First-principles data

orthorhombic Ca₂CdS₃ [Fdd2] was studied in r2SCAN, where its D_calc equals 2.75 g/cm³, its energy above the convex hull of competing phases equals 229 meV atom⁻¹ and its cohesive energy Ec equals 4.03 eV per atom. monoclinic ZrNi₅B₂ [P2₁/m] was studied in r2SCAN, where its G equals 82 GPa and its elastic modulus (E) equals 219 GPa.